First-principles data

orthorhombic nickel monosilicide (space group Pnma, no. 62), As_Si–N_Ni pair with N off-center, MnP-type structure, 96-site supercell; r²SCAN; distance between the arsenic and nitrogen atoms in the most energetically favorable arrangement found 3.14 Å